Ga5AlSb6 (P3m1, no. 156), V(Ga)^0 (site 1 of 5), supercell size: 36 atoms by PBEsol -> computed E_LUMO − E_HOMO 0.000 eV
Nb2VN3 (Pmn2_1, no. 31), Vac(Nb)^0 (site 1 of 2), supercell size: 24 atoms by PBEsol (remark: doubtful: the moment doesn't fit the electron count, so bands are partly filled on this k-mesh) -> computed E_LUMO − E_HOMO 0.000 eV
MoSeTe (P-6m2, no. 187), Bi(Mo) (next to 6 Se), 1 in every 8 substituted by HSEsol (remark: doubtful: the step to a band edge, which was taken from another method's bands, may not hold here) -> computed E_LUMO − E_HOMO 0.000 eV
ordered In0.5Ga0.5P0.5As0.5 (R3m, no. 160), Te(As) (next to 4 Ga), 1 in every 8 substituted by PBEsol -> computed E_LUMO − E_HOMO 0.000 eV
NiGa2S4, V(S)^0 (4-fold site) in a sheet, supercell size: 28 atoms by PBE -> computed E_LUMO − E_HOMO 0.000 eV
Ga4TeSeS2 (P3m1), Br substituting for Se, 1 in 4 by PBE+D3(BJ) -> computed E_LUMO − E_HOMO 0.000 eV
VCoSi (I-4m2, no. 119), neutral vanadium-on-cobalt antisite defect, -1% biaxial strain in the (001) plane of the ordered structure, 24-atom supercell by PBE (remark: doubtful: the moment doesn't fit the electron count, so bands are partly filled on this k-mesh) -> computed E_LUMO − E_HOMO 0.000 eV
KMgP (P4/nmm), neutral P interstitial, 24-atom cell by HSE06 -> computed E_LUMO − E_HOMO 0.000 eV
ordered Sn0.5Ge0.5S2 (P-3m1, no. 164), Sb(S) (next to 3 Ge), 1 in every 16 substituted by rev-vdW-DF2 -> computed E_LUMO − E_HOMO 0.000 eV
In3Ga3PAs5 (R3, no. 146), P(In)^0 (site 2 of 3), supercell size: 24 atoms by PBE+D4 -> computed E_LUMO − E_HOMO 0.000 eV
WMoSe2Te2 (P-6m2), neutral Mo-on-Te antisite, 24-atom cell by LDA -> computed E_LUMO − E_HOMO 0.000 eV
SnSSe (C2, no. 5), Al(Sn) (next to 2 S and 4 Se), 1 in every 8 substituted by PBE0 (remark: doubtful: the step to a band edge, which was taken from another method's bands, may not hold here) -> computed E_LUMO − E_HOMO 0.000 eV